Computed values

We ran LDA on TiZr4 (space group R-3m) and found that its volume per atom is 20.1 Å³ per atom.
We ran r²SCAN on InSb₂GaAlAs₅ (space group Cm) (remark: doubtful: the gap is so narrow that the bands may be inverted) and found that its directionally averaged hole effective mass (harmonic mean) is 0.264 m_0.